r²SCAN+D3(BJ) gives S6Sn3Te2Ti (P3m1) a near-Fermi-level density of states (DOS, window half-width ≈ 0.4 eV) of 0.259 states/eV per atom.
MVS predicts that Hf3Pt5 (Pbam) (in the Hf3Rh5 lattice) (remark: doubtful: the average over energy may be far from the value at the Fermi level itself, and can even change the other way) has a near-Fermi-level density of states (DOS, window half-width ≈ 0.4 eV) of 0.513 states/eV per atom.
r²SCAN gives Ge3Hf5 (P63/mcm) (at 16 gigapascals) a near-Fermi-level density of states (DOS, window half-width ≈ 0.4 eV) of 0.407 states/eV per atom.
optB88-vdW predicts that Nb3Cr (P63/mmc) has a near-Fermi-level density of states (DOS, window half-width ≈ 0.4 eV) of 0.935 states/eV per atom.
r²SCAN gives W18O49 (P2/m) (+1.5% biaxial strain in the (001) plane) a near-Fermi-level density of states (DOS, window half-width ≈ 0.4 eV) of 0.192 states/eV per atom and an avg. in-plane stress (+ = tension) of 7.110 GPa.
GGA-PBEsol predicts that GePd5 (Cmme) has a near-Fermi-level density of states (DOS, window half-width ≈ 0.4 eV) of 0.807 states/eV per atom.
HSE gives C8Cr3Hf2Ta3 (P2/m) a near-Fermi-level density of states (DOS, window half-width ≈ 0.4 eV) of 0.175 states/eV per atom, a spin polarisation of the electronic states near the Fermi level of 29.46 % and a maximum spin magnetic moment on a single atom of 2.438 μ_B.
GGA-PBEsol predicts that CoGe2Ir2PtSi6 (Pm) (-2% biaxial strain parallel to (001)) has a near-Fermi-level density of states (DOS, window half-width ≈ 0.4 eV) of 0.292 states/eV per atom, a total energy per atom referenced to zero strain of 5.281 meV per atom and an avg. in-plane stress (+ = tension) of -2.850 GPa.
vdW-DF3-opt1 predicts that S8SnTa2W (Cm) (at 2 gigapascals) has a near-Fermi-level density of states (DOS, window half-width ≈ 0.4 eV) of 0.385 states/eV per atom.
WC predicts that BiPt16Zr (C2/m) has a near-Fermi-level density of states (DOS, window half-width ≈ 0.4 eV) of 0.919 states/eV per atom.
r²SCAN gives AlLaMgY (P-43m) a near-Fermi-level density of states (DOS, window half-width ≈ 0.4 eV) of 0.692 states/eV per atom and an E − E(F-43m ordering) of 15.03 meV per atom.
GGA-PBEsol gives TiCr2AlC2 (chromium titanium aluminum carbide) (P63/mmc) (applied [11-20]–[0001] shear of +3.38%) a near-Fermi-level density of states (DOS, window half-width ≈ 0.4 eV) of 0.663 states/eV per atom, a spin polarisation of the electronic states near the Fermi level of 15.94 %, a maximum spin magnetic moment on a single atom of 0.676 μ_B, a total energy per atom referenced to zero strain of 5.121 meV per atom and a τ of 4.559 GPa.
HSE gives Au4CrTa7 (I4mm) a near-Fermi-level density of states (DOS, window half-width ≈ 0.4 eV) of 0.406 states/eV per atom.
HSE predicts that Au2CoInPd (P3m1) ([0001] axis strained uniaxially by +2%) has a near-Fermi-level density of states (DOS, window half-width ≈ 0.4 eV) of 0.370 states/eV per atom, a maximum spin magnetic moment on a single atom of 2.144 μ_B, a total energy per atom referenced to zero strain of 2.823 meV per atom and a longitudinal stress in uniaxial tension (+) or compression (−) of 1.734 GPa.
optB86b-vdW predicts that Fe3Zn (R-3m) (non-spin-polarized) has a near-Fermi-level density of states (DOS, window half-width ≈ 0.4 eV) of 1.491 states/eV per atom.
HISS predicts that B2CoMn (Pmc21) (at 6 gigapascals) has a near-Fermi-level density of states (DOS, window half-width ≈ 0.4 eV) of 0.213 states/eV per atom, a spin polarisation of the electronic states near the Fermi level of -10.62 % and a maximum spin magnetic moment on a single atom of 3.460 μ_B.
r²SCAN+D3(BJ) predicts that Se8Ta2TiW (P-6m2) has a near-Fermi-level density of states (DOS, window half-width ≈ 0.4 eV) of 0.428 states/eV per atom.
GGA-PBEsol gives Fe3In4 (C2/m) a near-Fermi-level density of states (DOS, window half-width ≈ 0.4 eV) of 0.831 states/eV per atom and a maximum spin magnetic moment on a single atom of 2.135 μ_B.
GGA-PBEsol gives CoPt6Si7 (P4/mmm) a near-Fermi-level density of states (DOS, window half-width ≈ 0.4 eV) of 0.431 states/eV per atom.
MS0 predicts that Al2C2NbZr3 (P3m1) has a near-Fermi-level density of states (DOS, window half-width ≈ 0.4 eV) of 0.347 states/eV per atom.
r²SCAN-L gives Sr4Ir4Ga2PbGe (I4mm) a near-Fermi-level density of states (DOS, window half-width ≈ 0.4 eV) of 0.494 states/eV per atom.
DFT-LDA gives CoNi3Ti4 (P-1) (P-1 atomic arrangement with 50% mixed pairs) a near-Fermi-level density of states (DOS, window half-width ≈ 0.4 eV) of 0.893 states/eV per atom.
WC gives AgAu3Pd4V4 (C2) a near-Fermi-level density of states (DOS, window half-width ≈ 0.4 eV) of 0.820 states/eV per atom and a maximum spin magnetic moment on a single atom of 0.003 μ_B.
HSE predicts that SnGe3C10 (R3m) has a near-Fermi-level density of states (DOS, window half-width ≈ 0.4 eV) of 0.062 states/eV per atom.